DFT results

DFT-LDA predicts that TiZrO4 (Cmmm) has a hole effective mass (harmonic mean over directions) of 1.934 m₀.